Task: estimate the r²SCAN+rVV10 with HSE06 band edges result for I41/amd TiO2(101) on P-43m Cu3VS4(110), fit 2.
Answer: valence band offset of the film with respect to the substrate -2.96 eV and conduction band offset of the film with respect to the substrate -1.37 eV

Q: What does r²SCAN+rVV10 with HSE06 band edges give for a rhombohedral RbPrSe2(10-14)/PuBr3-type DyCl3(010) junction, fit 2 (remark: 4f levels left out)?
A: The valence band offset of the film with respect to the substrate is 3.64 eV and the conduction band offset of the film with respect to the substrate is 1.37 eV.

Task: estimate the r²SCAN+rVV10 with HSE06 band edges result for a SiC(100) (F-43m)/tetragonal AgYTe2(001) junction.
Answer: valence band offset of the film with respect to the substrate -1.50 eV and conduction band offset of the film with respect to the substrate -0.710 eV

Task: estimate the r²SCAN+rVV10 with HSE06 band edges result for an orthorhombic GaO2H(100)/rhombohedral RbNdSe2(10-14) junction (remark: 4f levels left out).
Answer: valence band offset of the film with respect to the substrate -3.31 eV and conduction band offset of the film with respect to the substrate -0.292 eV

Task: estimate the r²SCAN+rVV10 with HSE06 band edges result for a hexagonal BeO(10-10)/tetragonal BPO4(100) junction.
Answer: valence band offset of the film with respect to the substrate 4.49 eV and conduction band offset of the film with respect to the substrate 4.44 eV

Task: estimate the r²SCAN+rVV10 with HSE06 band edges result for a rhombohedral RbNdO2(0001)/hexagonal ZnO(10-10) junction (remark: 4f levels left out).
Answer: valence band offset of the film with respect to the substrate 1.84 eV and conduction band offset of the film with respect to the substrate 4.11 eV

Task: estimate the r²SCAN+rVV10 with HSE06 band edges result for P63mc GaN(11-20) on P63/mmc AgCoO2(0001).
Answer: valence band offset of the film with respect to the substrate -1.34 eV and conduction band offset of the film with respect to the substrate -0.931 eV

Q: What does r²SCAN+rVV10 with HSE06 band edges give for an orthorhombic TlF(001)/cubic InP(110) junction?
A: The valence band offset of the film with respect to the substrate is -1.80 eV and the conduction band offset of the film with respect to the substrate is 0.311 eV.